Simulation summary

| Compound | Theory | Activation barrier from the adsorbed reactant [eV] |
|---|---|---|
| bond-breaking step that turns adsorbed NH2 into adsorbed NH plus hydrogen adatom on Co/Si-terminated CoSi2(110) | RPBE//rev-vdW-DF2 | 1.22 |